Crystal  Case  Functional  Remark  Result
C interstitial near the amorphous Al$_{2}$O$_{3}$/amorphous InGaZn$_{4}$O$_{7}$ interface  5.7 Å into the amorphous InGaZn4O7 from interface 2, bonded to 3 O at charge +4, bonded to 1 In + 2 O at charge +2  r2SCAN  one site in one model; includes a wider rearrangement of the stack; not converged with the cell's size; an unsure charge correction; its depth differs with its charge; the same calculation in HSE06 missed its lab check  effective correlation energy U_eff at charge state +3 -3.13 eV
Si on C's site near the interface of nitrided SiO2 on the polar faces of 4H-SiC  6.4 Å into the 4H-SiC from interface 1, the Si face, (0001), of 4H-SiC against nitrided SiO2, at a site bonded to 4 Si  HSE06  one site in one model; this method missed its lab check  effective correlation energy U_eff at charge state +1 0.49 eV
extra oxygen atom in an interstitial position near the boundary between HfO$_{2}$/SiO$_{2}$ and the (001) face of Si$_{0.75}$Ge$_{0.25}$ strained to match silicon  0.9 Å from the upper (001) face of Si$_{0.75}$Ge$_{0.25}$, interface 1, into amorphous SiO$_{2}$, bonded to 2 Si (charge 0) or 2 Si (charge -2)  r2SCAN  one site in one model; its rebonding leaves an atom further out short of a bond; the defect moves or rebonds away from this site; not converged with the cell's size; its depth differs with its charge; the same calculation in HSE06 missed its lab check  effective correlation energy U_eff at charge state -1 -2.15 eV
Al vacancy close to the SiO$_{2}$/Al$_{0.25}$Ga$_{0.75}$N interface for the two polar orientations of Al$_{0.25}$Ga$_{0.75}$N  at 5.9 Å into Al$_{0.25}$Ga$_{0.75}$N off interface 1, the Al$_{0.25}$Ga$_{0.75}$N (0001) metal-polar face bordering SiO$_{2}$, with bonds to 4 N  HSE06  one site in one model; the defect moves or rebonds away from this site; not converged with the cell's size; an unsure charge correction; a broken-symmetry spin state; this method missed its lab check  effective correlation energy U_eff at charge state +2 0.11 eV
interstitial In near the interface of amorphous SiO2 on amorphous InGaZnO4 (model 2)  3.7 Å into the amorphous SiO2 from interface 2, bonded to 4 O at charge +3, bonded to 1 O at charge +1  TASK  one site in one model; includes a wider rearrangement of the stack; not converged with the cell's size; an unsure charge correction; the same calculation in HSE06 missed its lab check  effective correlation energy U_eff at charge state +2 -1.49 eV
O interstitial near the amorphous Al$_{2}$O$_{3}$/amorphous SiO$_{2}$ interface  0.5 Å from interface 2 on the a-Al$_{2}$O$_{3}$ side, q = +1: 1 O + 1 Si neighbours, q = -2: 1 Al + 1 Si neighbours  HISS  one site in one model; the defect moves or rebonds away from this site; not converged with the cell's size; the same calculation in HSE06 missed its lab check  effective correlation energy U_eff at charge state 0 0.84 eV
V_O near the interface of orthorhombic HfO$_{2}$ with its (100) face on amorphous Al$_{2}$O$_{3}$  at a depth of 1.3 Å in amorphous Al$_{2}$O$_{3}$ from interface 1, 3-fold coordinated by Al  HSE06  one site in one model; includes a wider rearrangement of the stack; not converged with the cell's size; a lower structure may be missing; this method missed its lab check  effective correlation energy U_eff at charge state +1 -1.22 eV
near-interfacial N_i defect in a SiO$_{2}$/Si$_{3}$N$_{4}$ stack  interface 1, 3.1 Å into a-Si$_{3}$N$_{4}$, charge +1: bonded to 1 N + 2 Si, charge -3: bonded to 3 Si  TASK  one site in one model; the same calculation in HSE06 missed its lab check  effective correlation energy U_eff at charge state 0 0.73 eV; effective correlation energy U_eff at charge state -1 1.40 eV; effective correlation energy U_eff at charge state -2 0.23 eV